First-principles data

When a La_Pu center in hexagonal plutonium chloride PuCl3 in P63/m, #176 (site fraction 1/6) is calculated with GGA-PBEsol (remark: doubtful), the electronic density of states near the Fermi level (within about 0.4 eV) is 1.456 states/eV per atom and the spin polarization near the Fermi level is 100 %.
We ran rev-vdW-DF2 on a (100)-oriented tetragonal Ag2CuSbSe4 surface in I-42m, #121 (5.7 Å thick) and found that its work function φ is 5.01 eV.
We ran MACE-MPA-0 (machine-learned potential) on monoclinic molybdenum nickel boride MoNiB2 in P21/m, #11 and found that its softest optical mode frequency at q = 0 (negative if unstable) is 118.3 cm-1.
We ran SG4 on a (11-20)-oriented rhombohedral vanadium zinc nitride V2ZnN surface in R-3m, #166 (5.7 Å thick) and found that its electronic density of states near the Fermi level (within about 0.2 eV) is 0.897 states/eV per atom.
We ran r²SCAN on a neutral Cu_Ni center in monoclinic Y2Ni2Cu3 intermetallic in C2/m, #12 (28-atom cell, μ_i = μ_i(pure element)) and found that its E_form is 0.09 eV.
When triclinic bismuth vanadium oxide Bi4V2O11 in P-1, #2 is calculated with LDA, the computed largest gap near E_F is 2.327 eV and the computed electronic gap between occupied and empty levels is 2.327 eV.
We ran r²SCAN+SOC on orthorhombic La3In5 intermetallic in Cmcm, #63 and found that its electronic density of states near the Fermi level (within about 0.4 eV) is 0.698 states/eV per atom.
We ran LDA on a (100) film of NiS2 (about 9 Å thick, with Te for the outermost S) and found that its electronic density of states near the Fermi level (within about 0.2 eV) is 0.662 states/eV per atom.
We ran r²SCAN on a Ge_Sn center in orthorhombic scandium silver tin sulfide ScAgSnS4 in Imma, #74 (site fraction 1/4) and found that its lattice constant a is 7.560 Å, its unit-cell parameter b is 7.571 Å, its lattice constant c is 10.71 Å, its mean distance between the dopant and its 6 nearest neighbours is 2.457 Å and its volumetric strain based on volume per atom is -1.675 %.
We ran HSE on Sb substituting for Ta in Ta2O5 in Pmmn (12.5% Sb) and found that its computed largest gap near E_F is 3.800 eV and its computed electronic gap between occupied and empty levels is 3.800 eV. Experimentally, Ta2O5 (phase not stated) has a band gap of 4.0 eV (n-type).
When beta-NaFeO2-type MgSiN2 is calculated with r²SCAN0, the computed largest gap near E_F is 6.795 eV and the computed electronic gap between occupied and empty levels is 6.795 eV. Measurements on it find a band gap of 5.6 eV (X-ray emission and absorption).
We ran r²SCAN+D3(BJ)-ATM on a neutral V_Cd center (site 4 of 6) in trigonal Cd6STe5 in P3m1, #156 (36-atom cell, μ_i = μ_i(pure element)) (remark: doubtful: it includes the strain energy of another functional's geometry) and found that its E_form is 2.91 eV.